DFT results

rVV10 predicts that P substituting for Te (site 4 of 4) in Ta2NbMoTe8 (Imm2) (6.25% P) (remark: doubtful: the cells may differ in a second way, such as a distortion that only some of them made, so their differences needn't come from the stated change) has an electronic density of states near the Fermi level (within about 0.4 eV) of 0.644 states/eV per atom.
GFN1-xTB (tight binding) predicts that W2MoReS8 (Imm2) (remark: doubtful: it relaxed to a cell whose proportions differ from the given one's by over 8%) has an electronic density of states near the Fermi level (within about 0.4 eV) of 0.230 states/eV per atom.
PBEsol gives an As-on-Pd substitution (As_Pd) in cubic palladium diselenide (1/8 substitution) an electronic density of states near the Fermi level (within about 0.4 eV) of 0.549 states/eV per atom.
WC gives a Li-on-Pd substitution (Li_Pd) (next to 4 Hf and 8 Pd) in tetragonal Pd₆MnHf (P4/mmm) (1/24 substitution) an electronic density of states near the Fermi level (within about 0.4 eV) of 0.641 states/eV per atom, a spin polarization near EF of 12.46 %, a total spin magnetic moment of the cell of 16.9 μB and a highest spin magnetic moment among all atomic sites of 4.034 μB.
r2SCAN predicts that a neutral In antisite on the Sn site (In_Sn) (5-fold site) in tetragonal Ba₂In₄GeSn₃ (P-4m2) (supercell size: 30 atoms) has an electronic density of states near the Fermi level (within about 0.4 eV) of 0.316 states/eV per atom.
TPSS predicts that trigonal Sn₃Ga₃Au₄ (P3m1) (remark: doubtful) has an electronic density of states near the Fermi level (within about 0.4 eV) of 0.356 states/eV per atom.
LDA gives a neutral Zn-site vacancy (V_Zn) (14-fold site) in triclinic Zn₁₀Cu₂Mg (P-1) (supercell size: 26 atoms) an electronic density of states near the Fermi level (within about 0.4 eV) of 0.281 states/eV per atom.
HSE12 predicts that RuIr6Ga (P4/mmm) has an electronic density of states near the Fermi level (within about 0.4 eV) of 0.377 states/eV per atom.
HSE06 predicts that a neutral Se antisite on the Ca site (Se_Ca) in cubic La₃CaSe₄ (Pm-3m) (supercell size: 32 atoms) has an electronic density of states near the Fermi level (within about 0.4 eV) of 0.266 states/eV per atom.
optB88-vdW predicts that rhombohedral VTi₃HfN₅ (R3m) has an electronic density of states near the Fermi level (within about 0.4 eV) of 0.492 states/eV per atom.
LDA gives trigonal Cu₅Co₆Ru₃ (P3m1) (remark: doubtful) an electronic density of states near the Fermi level (within about 0.4 eV) of 1.032 states/eV per atom, a spin polarization near EF of -18.83 % and a highest spin magnetic moment among all atomic sites of 1.534 μB.
PBEsol predicts that orthorhombic Al₃Ir (Pnma) has an electronic density of states near the Fermi level (within about 0.4 eV) of 0.262 states/eV per atom.
PBEsol gives A15 Nb3Pt (Pm-3n) an electronic density of states near the Fermi level (within about 0.4 eV) of 1.093 states/eV per atom.
LDA predicts that Mg6ZnGa2 (P-62m) has an electronic density of states near the Fermi level (within about 0.4 eV) of 0.375 states/eV per atom.
optB86b-vdW+U gives CdO (Fm-3m) an electronic density of states near the Fermi level (within about 0.4 eV) of 0.279 states/eV per atom.
LDA gives Sn substituting for Al in Ni4Cu3Al (Pmm2) (1 in 4) an electronic density of states near the Fermi level (within about 0.4 eV) of 0.828 states/eV per atom.